hydroxylated monoclinic ZrO2(001), with 7.5 bridging OH per nm², after adsorbing 5.6 HF per nm², 1.07 nm² cell; r2SCAN+rVV10 (remark: a lower structure may exist; a rebuilt layer, which a real surface needn't reach; from a provisional projection); mean F-Zr ICOHP for added F bonded to 1 Zr: -4.62 eV; mean BO(F–Zr) by ICOBI, added F bonded to 1 Zr: 0.53